DFT results

Crystal; Space group; Method; ΔEf [eV/atom]
O7 Sc2 Ti2; Fd-3m, #227; HSE06; -3.36
Cu6GeO8; R-3m; r2SCAN+U; -0.88